DFT results

formula & system & theory & remark & Schottky barrier for electrons Φ$_{Bn}$ (P away from the contact) [eV] & conduction-band offset from the electrode Fermi level (P toward the interface) [eV] & E$_{F}$ − E$_{V}$ at the interface that the polarisation points away from [eV] & Schottky barrier for holes Φ$_{Bp}$ (P toward the contact) [eV] \\
\hline
orthorhombic (Pca2_1) Hf$_{0.5}$Zr$_{0.5}$O$_{2}$(001) ferroelectric capacitor with Mo(110) electrodes at zero bias & 8 cation planes thick, ordered alloy, bcc Mo strained to fit the film, abrupt single-domain model, polarization counted from cubic fluorite, with 1 O added for each outermost cation at its top interface, polarized away from the top interface & PBEsol with a finer k-mesh on r²SCAN+rVV10 geometries & the same calculation in HSE06 missed its lab check & 1.61 & 1.18 & 2.41 & 2.84 \\
short-circuited CoAl(001)/AlN(0001)/CoAl(001) capacitor with a wurtzite film and Co-terminated electrodes & 8 cation planes thick, CsCl-type CoAl strained to fit the film, abrupt single-domain model & r²SCAN+rVV10 & the same calculation in HSE06 missed its lab check & 3.12 & 2.50 & 1.79 & 2.41 \\
short-circuited thin-film capacitor of (001)-oriented P4mm PbTiO$_{3}$ contacted by the SrO planes of two SrRuO$_{3}$(001) electrodes & 17 cation planes thick, ending in TiO2, cubic perovskite SrRuO3 strained to fit the film, abrupt single-domain model, with Hf in place of all the outermost cations at its top interface, polarized toward the top interface & PBEsol on r²SCAN+rVV10 geometries & the same calculation in HSE06 missed its lab check; sensitive to spin; a band edge is near the Fermi level in r2SCAN+rVV10, so carriers may spill into the film & 1.30 & -0.08 & 0.31 & 1.69 \\
orthorhombic (Pca2_1) Hf$_{0.5}$Zr$_{0.5}$O$_{2}$(001) ferroelectric capacitor with W(110) electrodes at zero bias & 8 cation planes thick, ordered alloy, bcc W strained to fit the film, abrupt single-domain model, polarization counted from cubic fluorite, with 1/2 O removed for each outermost cation at its top interface, polarized away from the top interface & LDA on r²SCAN+rVV10 geometries & the same calculation in HSE06 missed its lab check & 1.31 & 1.58 & 2.69 & 2.43 \\
orthorhombic (Pca2_1) ZrO$_{2}$(001) ferroelectric capacitor with Zr(0001) electrodes at zero bias & 8 cation planes thick, hcp Zr strained to fit the film, abrupt single-domain model, polarization counted from cubic fluorite & PBEsol on r²SCAN+rVV10 geometries & the same calculation in HSE06 missed its lab check; the electrode is strained by up to 6.2%; an electrode reconstructed & 0.43 & 0.63 & 3.38 & 3.18 \\
orthorhombic (Pca2_1) Hf$_{0.5}$Zr$_{0.5}$O$_{2}$(111) ferroelectric capacitor with Ru(0001) electrodes at zero bias & 6 cation planes thick, ordered alloy, hcp Ru strained to fit the film, abrupt single-domain model, polarization counted from cubic fluorite, with 1/4 O removed for each outermost cation at its top interface, polarized away from the top interface & HSE06 band edges on the r²SCAN+rVV10 line-up & this method missed its lab check & 2.10 & 2.46 & 3.64 & 3.28 \\
a shorted capacitor of polar (Pca21) HfO2 (001) between Zr-ended ZrN(111) electrodes & 8 cation planes thick, rock-salt ZrN strained to fit the film, abrupt single-domain model, polarization counted from cubic fluorite & PBEsol on r²SCAN+rVV10 geometries & the same calculation in HSE06 missed its lab check; the electrode is strained by up to 6.9% & 1.00 & 0.58 & 3.34 & 3.77 \\
a shorted capacitor of tetragonal (P4mm) KNbO3 (001) between Pt(001) electrodes & 17 cation planes thick, ending in NbO2, fcc Pt strained to fit the film, abrupt single-domain model & r²SCAN+rVV10 & the same calculation in HSE06 missed its lab check; sensitive to the k-mesh; carriers spilled into the film in r2SCAN+rVV10, so barriers and fields reflect a pinned band edge, not the interface & 0.05 & -0.48 & 1.93 & 2.45 \\
short-circuited thin-film capacitor of (001)-oriented P4mm PbZr$_{0.5}$Ti$_{0.5}$O$_{3}$ contacted by the SrO planes of two SrRuO$_{3}$(001) electrodes & 17 cation planes thick, ending in (Zr,Ti)O2, ordered alloy, cubic perovskite SrRuO3 strained to fit the film, abrupt single-domain model & LDA on r²SCAN+rVV10 geometries & the same calculation in HSE06 missed its lab check; sensitive to spin; a band edge is near the Fermi level in r2SCAN+rVV10, so carriers may spill into the film & 1.75 & -0.06 & 0.62 & 2.44 \\
shorted capacitor of wurtzite Al0.67Sc0.33N (0001) on Pt(111) and under Al(111) & 8 cation planes thick, ordered alloy with zigzag chains of the rarer cation, fcc Pt and fcc Al strained to fit the film, abrupt single-domain model, polarized away from the top interface & HSE06 band edges on the r²SCAN+rVV10 line-up & this method missed its lab check; an electrode reconstructed & 1.41 & 2.60 & 2.97 & 1.78 \\
wurtzite Al$_{0.67}$Sc$_{0.33}$N(0001) film sandwiched between two Pt(111) electrodes under short-circuit boundary conditions & 8 cation planes thick, ordered alloy with zigzag chains of the rarer cation, at +1% biaxial strain, fcc Pt strained to fit the film, abrupt single-domain model & PBEsol with a finer k-mesh on r²SCAN+rVV10 geometries & the same calculation in HSE06 missed its lab check & 1.46 & 1.66 & 1.14 & 0.94 \\
short-circuited V(001)/KNbO$_{3}$(001)/V(001) capacitor with a tetragonal P4mm film & 17 cation planes thick, ending in NbO2, bcc V strained to fit the film, abrupt single-domain model & PBEsol with a finer k-mesh on r²SCAN+rVV10 geometries & the same calculation in HSE06 missed its lab check; the electrode is strained by up to 5.8%; sensitive to spin; carriers spilled into the film in r2SCAN+rVV10, so barriers and fields reflect a pinned band edge, not the interface & 0.33 & -0.25 & 1.21 & 1.80 \\